Calculated properties

monoclinic HfO₂ [P2₁/c, No. 14], pair made of a sulfur dopant on an oxygen site and a tungsten dopant on a hafnium site (S_O–W_Hf), charge +2, on the O site with 3 Hf at 2.04 to 2.14 Å, atom: W with 6 O at 1.87 to 2.17 Å and 1 S at 2.28 Å, part of the defect
functional: HSE06 ΔSCF on r2SCAN geometries
remark: such values missed their lab check, which had only other elements
W 4f binding energy minus that of tungsten substituting for hafnium in charge state +2: -0.63 eV